First-principles data

The (001) face of tetragonal VTiGe (P4/nmm, no. 129) (14.0 Å slab) was studied in r2SCAN+rVV10, where its workfunction equals 3.4 eV. Within DD-r2SCANH, the neutral In vacancy (VIn) in tetragonal InSc₂N₃ (P4/mmm, no. 123) (periodic cell with 48 atoms) (remark: doubtful) is found to have a net magnetic moment of the simulation cell (spin only) of 1 Bohr magnetons. Within PET-OMat-S (machine-learned potential), Zr substituting for La (ZrLa) (18-fold site) in hexagonal Co₄LaB (P6/mmm, no. 191) (substituted fraction x = 1/6) is found to have a substitution energy E_sub of -0.9 eV. Within HSE, the (010) face of monoclinic GaInP₂ (Cm, no. 8) (4.0 Å slab) is found to have an E_vac − E_CBM of 3.4 eV. Bi substituting for Ge (BiGe) (6-fold site) in monoclinic Sn₂Ge₃STe₄ (Cm, no. 8) (substituted fraction x = 1/9) was studied in PET-OMat-S (machine-learned potential), where its substitution energy E_sub equals 0.2 eV. Pd substituting for Pt (PdPt) in a sheet of PtSe₄ (substituted fraction x = 1/4) was studied in r2SCAN+rVV10, where its workfunction equals 5.2 eV. Within BLYP, the (100) face of tetragonal AlSc₂Si₂ (P4/mbm, no. 127) (16.4 Å slab) is found to have a near-Fermi-level density of states (DOS, window half-width ≈ 0.2 eV) of 0.475 states/eV per atom. Within HSE, orthorhombic Al₁₂RuFe₃ (Amm2, no. 38) is found to have a median photon energy of the optical transitions of 3.580 eV and a formation energy referenced to the P42/mnm phases of FeAl₃ and RuAl₃ of 3.177 meV/atom.